Computed values

Crystal; Space group; Case; Functional; Remark; Activation energy of diffusion at a fixed vacancy concentration [eV]
TiRu; Pm-3m; nickel diffusion via vacancies, on Ru's site, paired with a vacancy of Ru; PBEsol on r²SCAN geometries; "the same calculation in r2SCAN missed its lab check; an upper bound"; 3.88
RhAl; Pm-3m; Fe migration by the vacancy mechanism, on Al's site, paired with a vacancy of Al; RPBE on r²SCAN geometries; the same calculation in r2SCAN missed its lab check; 2.42
ZrC; Fm-3m; indium diffusion via vacancies, on C's site, paired with a vacancy of C; r2SCAN; this method missed its lab check; 3.31
WSi2; I4/mmm; Re migration by the vacancy mechanism, on W's site, paired with a vacancy of W; PBEsol on r²SCAN geometries; "the same calculation in r2SCAN missed its lab check; may not be converged with the cell's size; a structure wasn't relaxed in its final electronic state; an upper bound"; 6.82
TiC; Fm-3m; antimony diffusion via vacancies, on C's site, paired with a vacancy of C; RPBE on r²SCAN geometries; the same calculation in r2SCAN missed its lab check; 2.50
Al3Ni2; P-3m1; beryllium diffusion via vacancies, on Al's site, paired with a vacancy of Al; r2SCAN; "this method missed its lab check; an upper bound"; 1.10
Al3Ru2; I4/mmm; vanadium diffusion via vacancies, on Al's site, paired with a vacancy of Al; optB86b-vdW on r²SCAN geometries; the same calculation in r2SCAN missed its lab check; 0.87
Ni3Si; Pm-3m; rhenium diffusion via vacancies, on Ni's site, paired with a vacancy of Ni; RPBE on r²SCAN geometries; the same calculation in r2SCAN missed its lab check; 0.88
IrSi; Pnma; nickel diffusion via vacancies, on Si's site, paired with a vacancy of Si, axes b < a < c; RPBE on r²SCAN geometries; "the same calculation in r2SCAN missed its lab check; an upper bound"; 0.25
NbSi2; P6222; silver diffusion via vacancies, on Nb's site, paired with a vacancy of Nb; RPBE on r²SCAN geometries; "the same calculation in r2SCAN missed its lab check; an upper bound"; 4.39
CoSi2; Fm-3m; palladium diffusion via vacancies, starting from Pd on Si's site and a vacancy of Si, whose lowest pair has Pd moved to Co's site; r2SCAN; "this method missed its lab check; a structure wasn't relaxed in its final electronic state; an upper bound"; 0.91
Mo2C; Pbcn; Zn migration by the vacancy mechanism, on Mo's site, paired with a vacancy of Mo, axes a < c < b; RPBE on r²SCAN geometries; the same calculation in r2SCAN missed its lab check; 2.53